Computed values

Compound & Symmetry & System & Theory & Result \\
\hline
pyrite-type SiP2 & Pa-3 & - & PBE+D3 & density of states within about 0.4 eV of the Fermi energy 0.120 states/eV per atom \\
SiSe$_{2}$ (silicon diselenide) & Pa$\bar{3}$ & - & DFT-PBEsol & density of states within about 0.4 eV of the Fermi energy 0.408 states/eV per atom \\
Nd2V2O7 & Fd-3m & +3% biaxial strain in the (001) plane, other dimensions held & DFT-PBEsol & density of states within about 0.4 eV of the Fermi energy 1.307 states/eV per atom; spin polarization near the Fermi level 99.22 %; maximum spin magnetic moment on a single atom 2.880 μB; mean in-plane stress σ$_{∥}$ (positive = tensile) 11.73 GPa \\
W3Co8Al & R3m & - & DFT-r2SCAN & density of states within about 0.4 eV of the Fermi energy 1.022 states/eV per atom; spin polarization near the Fermi level -36.37 %; maximum spin magnetic moment on a single atom 1.775 μB \\